DFT results

crystal, case, functional, remark, migration barrier of the pair of substitutional Cl and a vacancy on Ir sites (along [-101]) [eV], migration barrier of the pair of substitutional Cl and a vacancy on Ir sites (along [1-21]) [eV]
Cl diffusion along the coherent interface of Ir(111) with Ru(0001), "1:1 coincidence cell, rotation angle 0°, Ru strained by 0.5% and 0.5%", PBEsol, the same calculation in r2SCAN missed its lab check; an idealized interface, 3.21, 3.21